First-principles data

At the PBEsol on r²SCAN geometries level, interstitial O (2.3 Å into the electrode from the electrode's outer plane; nearest its centre are O at 0.0 Å, Ti at 2.1 Å and Ti at 2.2 Å) in a stack of amorphous HfO2 between TiN(001) electrodes with 5.2 more O per nm² (remark: atoms' shifts narrowly missed their lab check; one small model of the interface; the stack has a lower, rebuilt form; includes a wider rearrangement of the stack) shows a defect-induced initial-state Ti 2p CLS of a single atom at 2.1 Å from the centre of the defect of 0.07 eV, a defect-induced Ti 2p BE shift without final-state effects (one atom 2.2 Å from the defect center, lower signed value of the 2 site types there) of 0.00 eV, a defect-induced initial-state Ti 2p binding-energy shift averaged over 3 atoms 2.2 Å from the defect center (higher-valued of 2 site types at that distance) of 0.13 eV, a defect-induced initial-state N 1s CLS of a single atom at 2.7 Å from the centre of the defect of 0.60 eV, a defect-induced initial-state Ti 2p CLS of a single atom at 2.8 Å from the centre of the defect of -0.39 eV and a defect-induced N 1s BE shift without final-state effects (one atom 2.9 Å from the defect center, lower signed value of the 2 site types there) of -0.07 eV.

At the PBEsol on r²SCAN geometries level, interstitial O (3.2 Å into the electrode from the electrode's outer plane against the amorphous HfO2; nearest its centre are O at 0.0 Å, Ti at 1.9 Å and Ti at 1.9 Å) in a stack of junction of amorphous HfO2 and amorphous SiO2 between TiN(001) slabs with its oxygen content raised by 1.7 atoms per square nanometer (remark: atoms' shifts narrowly missed their lab check; one small model of the interface) shows a defect-induced initial-state Ti 2p CLS of a single atom at 3.5 Å from the centre of the defect of 0.04 eV.

According to PBEsol on r²SCAN geometries, an O vacancy (1.3 Å outside the electrode's outer plane that the polarization points away from; nearest its centre are Ti at 2.1 Å, Ti at 2.1 Å and Zr at 2.2 Å) in a stack of TiN(111)/o-Hf0.5Zr0.5O2/TiN(111) capacitor with 5.6 excess O atoms/nm² (remark: atoms' shifts narrowly missed their lab check; one small model of the interface; the oxide has a head-to-head domain wall) has a defect-induced initial-state Ti 2p binding-energy shift averaged over 2 atoms 2.1 Å from the defect center of -0.28 eV, a defect-induced initial-state Zr 3d CLS of a single atom at 2.2 Å from the centre of the defect of -0.23 eV, a defect-induced initial-state Ti 2p CLS of a single atom at 2.3 Å from the centre of the defect of -0.28 eV, a defect-induced initial-state N 1s CLS of a single atom at 2.9 Å from the centre of the defect of 0.00 eV, a defect-induced initial-state O 1s binding-energy shift averaged over 3 atoms 2.9 Å from the defect center of 0.06 eV and a defect-induced initial-state O 1s binding-energy shift averaged over 3 atoms 3.0 Å from the defect center of 0.07 eV.

According to PBEsol on r²SCAN geometries, Cl on O's site (2.1 Å into the monoclinic ZrO2(010) from the electrode's outer plane; nearest its centre are Cl at 0.0 Å, Ti at 2.4 Å and Zr at 2.5 Å) in a stack of monoclinic ZrO2(010) between TiN(001) electrodes with 5.5 more O per nm² (remark: atoms' shifts narrowly missed their lab check; one small model of the interface) has a defect-induced initial-state Ti 2p CLS of a single atom at 3.2 Å from the centre of the defect of -0.01 eV, a defect-induced initial-state O 1s CLS of a single atom at 3.2 Å from the centre of the defect of 0.10 eV, a defect-induced initial-state Zr 3d CLS of a single atom at 3.3 Å from the centre of the defect of 0.06 eV and a defect-induced initial-state N 1s CLS of a single atom at 3.4 Å from the centre of the defect of -0.05 eV.